{"compound": "C", "space_group": "No. 227", "system": "Zn_C defect, charge state 0, 2 unpaired spins", "method": "PBEsol (partly with r2SCAN force constants) + T-matrix", "remark": "not checked against measurements; leaves out scattering by the defect's spin or reorientation; rough, as its spin state depends on the k-points", "frequency of the lowest phonon-scattering resonance, sharp or broad, determined from scattering phase shifts [THz]": 3.5}
{"compound": "zinc-blende GeSi", "system": "Cd_Si defect, ordered structure, -2 charge state", "method": "HSE06 (partly with r2SCAN force constants) + T-matrix", "remark": "not checked against measurements; the real, disordered material conducts heat much less well", "frequency of the lowest phonon-scattering resonance, sharp or broad, determined from scattering phase shifts [THz]": 1.8}